Computed values

crystal  space group  functional  remark  result
BaPdSe2  Cmcm  HSE06  -  theoretical band-gap energy 1.0 eV
ruthenium tetrabromide (RuBr4)  P2/m, no. 10  r2SCAN+rVV10 shifted to the HSE06 gap  -  refractive index extrapolated to infinite wavelength 2.89; high-frequency relative permittivity 8.34; n at 589 nm 2.74; optical birefringence (λ → ∞) 0.627; Δn at 589 nm 0.703; direct optical absorption onset E_onset at 1 μm⁻¹ 1.56 eV
GaCr3N2  Cmcm  r2SCAN  -  shortest Cr–N distance 2.01 angstrom; shortest Ga–Cr distance 2.64 angstrom
Hf2RuRh  Fm-3m, no. 225  r2SCAN  -  shortest Hf–Rh distance 2.81 angstrom; shortest Hf–Ru distance 2.81 angstrom
ScUS4  C2/m, no. 12  r2SCAN+rVV10 shifted to the HSE06 gap  -  refractive index extrapolated to infinite wavelength 2.55; high-frequency relative permittivity 6.51; n at 589 nm 2.80; optical birefringence (λ → ∞) 0.439; Δn at 589 nm 0.612; direct optical absorption onset E_onset at 1 μm⁻¹ 2.34 eV
YPtCu  P-6m2, no. 187  r2SCAN  -  plasma frequency 4.79 eV; rms electron group velocity at E_F 5.44 ×10⁵ m/s; ρλ 12.5 ×10⁻¹⁶ Ω m²; lowest free-carrier plasma energy 4.04 eV; Drude plasma energy (maximum over directions) 5.12 eV; ρ_0λ along the best axis 11.0 ×10⁻¹⁶ Ω m²
gamma-copper pyrovanadate  -  r2SCAN  -  average Bader volume of Cu 10.0 Å3; average Bader volume of V 7.5 Å3; average Bader volume of O 14.1 Å3
Mg2PtAl  P63/mmc  r2SCAN  -  elastic constant C11 195 GPa; elastic constant C12 85.2 GPa; elastic constant C13 50.8 GPa; elastic constant C33 135 GPa; elastic constant C44 57.5 GPa
ErSc2In3Se6  C2/m, no. 12  r2SCAN+rVV10 shifted to the HSE06 gap  4f levels left out  theoretical absorption onset energy minus bandgap 1.07 eV; direct optical absorption onset E_onset at 10 μm⁻¹ 2.28 eV; 589 nm absorption coefficient due to k-conserving transitions 6.0 per μm; ideal solar cell efficiency for a 0.5 μm thick absorber with direct absorption only 8.2 %
Sr2RhPd4Sb3  P-4m2  r2SCAN  -  R(450 nm) 32 %; R(550 nm) 52 %; R(633 nm) 60 %; R(650 nm) 61 %
Ba2CaAu4Ga3  P-4m2, no. 115  r2SCAN  -  real part of the dielectric function at 633 nm -6.6; imaginary relative permittivity (2nk) at 633 nm 16
Se3S2  Cc, no. 9  HSE06  -  theoretical band-gap energy 2.4 eV
Sb3O4F  Cc  r2SCAN+rVV10  -  electron effective mass m* (in-plane) 1.2 m_0; n-type DOS effective mass 1.8 m_0; N_c at room temperature 6e+19 per cm³; energy offset of the second conduction band from the first 0.30 eV; m_h* 5.6 m_0; intralayer hole effective mass 3.8 m_0
RbCoNbSe3  P2_1/m, no. 11  r2SCAN  -  splitting between the top valence band and the next same-spin band 0.10 eV
Ag2Zn7  Cmcm  r2SCAN  -  R(450 nm) 74 %; R(550 nm) 68 %; R(633 nm) 68 %; R(650 nm) 67 %
PbLa3I3  I4132  r2SCAN+rVV10  -  La 4f orbital occupancy per atom 0.1; occupied La 4f band center relative to the Fermi level -2.24 eV; I 5p orbital occupancy per atom 5.2; occupied I 5p band center relative to the Fermi level -5.00 eV